First-principles data

an adsorbed Cl atom on free-standing monolayer 2H-WSe$_{2}$ under 2% biaxial compressive strain was studied in HSE06 hybrid DFT (remark: such sites, shapes and spins missed their lab check), where its height of the Cl atom above the outermost atomic plane (q = 0) equals 2.52 Å, its Bader charge of Cl for the defect in charge state 0 equals -0.38 e, its M$_{tot}$ (spin only, q = -1) equals 0.0 Bohr magnetons, its nearest-neighbour Cl–Se distance in charge state -1 equals 3.14 Å, its height of the Cl atom above the outermost atomic plane (q = -1) equals 2.54 Å and its Bader charge of Cl for the defect in charge state -1 equals -0.76 e.